Computed values

With WC, we obtain for γ-magnesium orthogermanate (under 9 GPa pressure) a calculated smallest direct gap of 3.470 eV. In the lab, Mg2GeO4 (spinel, Fd-3m) shows an optical gap of 5.1 eV (film, spectroscopic ellipsometry).
With PET-OMat-S (machine-learned potential), we obtain for Mg3HfTi2N6 (space group C2/m, No. 12) a cell volume per atom of 10.5 Å³/atom.
With BEEF-vdW, we obtain for BaCF (space group C2/m) an effective mass of electrons of 0.97 m0.
Calculations on SnSi6C (space group P3m1, No. 156) (under 10 GPa pressure) with DFT (PBEsol) yield a ΔV/V of -9.315 %.
With HISS, we obtain for SiGe (space group Cm, No. 8) a calculated band gap Eg of 1.27 eV. Experiment gives Si0.5Ge0.5 (alloy, amorphous) an optical gap of 1.43 eV (film, hydrogenated a-Si,Ge:H, about 50 at.% Ge, magnetron sputtered, Tauc plot).
With DD-RSH-CAM, we obtain for Ga2Al2S2Te3Se (space group P1) a calculated band gap Eg of 3.12 eV.
Calculations on AgAlSiSe4 (space group I-4, No. 82) (+1% uniaxial strain parallel to [001]) with r2SCAN meta-GGA yield a static dielectric constant ε0 of 8.5.
Calculations on InAlB2N4 (space group I-42m, No. 121) with r2SCAN meta-GGA yield a calculated smallest direct gap of 3.198 eV.